DFT results

At the r2SCAN level, Na2In4ICl5 (space group C2/m) (remark: doubtful: the cell and its end members may not have kept one structure) shows an energy of mixing ΔE_mix (reference states: NaIn2I3 and NaIn2Cl3, both in space group Immm) of 4.898 meV per atom.